Calculated properties

Calculations on the reaction PH2* → PH* + H* (decomposition of an adsorbed fragment; the group's H moves to a surface Si atom that is three or more bonds from its site, and its P atom bonds to a surface Si atom that is bonded to its site) at neighbouring atoms of two dimers in one row (Si-PH2 and Si-H) on otherwise unpassivated Si(001)-(2×1) (slab model with a 2.36 nm² lateral cell) with transition-state theory on RPBE//r2SCAN+rVV10 (remark: r2SCAN+rVV10 missed its lab check on barriers; a state with two lone dangling bonds may have a lower, spin-polarized form; the reference surface isn't in its lowest form) yield a log10 k (k in s⁻¹) at 400 °C of 7.1, a log10 k (k in s⁻¹) at 600 °C of 8.2, a log10 k (k in s⁻¹) at 800 °C of 8.9 and a log10 k (k in s⁻¹) at 1000 °C of 9.4.
Calculations on the reaction SiHCl3(g) → SiHCl2* + Cl* (dissociative adsorption) at the two atoms of one dimer (bare Si and bare Si) on H-passivated Si0.5Ge0.5(001)-2×1, except at the reaction site (slab model with a 2.46 nm² lateral cell) with transition-state theory on HSE06-D3(BJ)//r2SCAN+rVV10 (remark: r2SCAN+rVV10 missed its lab check on barriers; one random arrangement of the alloy) yield a log10[k(800 °C)/s⁻¹], starting from the adsorbed state of 10.7 and a log10[k(1000 °C)/s⁻¹], starting from the adsorbed state of 10.8.
Calculations on the reaction O-AlCl2* + H2O → O-AlCl(OH)* + HCl (co-reactant's ligand exchange; following O-H* + AlCl3 → O-AlCl2* + HCl; the grafted Al is bonded to one O and one OH of the surface) on hydroxylated α-cristobalite SiO2(101) with 4.9 single silanols per nm² (slab model with a 1.63 nm² lateral cell) with transition-state theory on r2SCAN+rVV10 (remark: this method missed its lab check on barriers; a higher saddle may lie on the way; the products lie above the transition state) yield a log10[k(400 °C)/s⁻¹], starting from the adsorbed state of 4.2.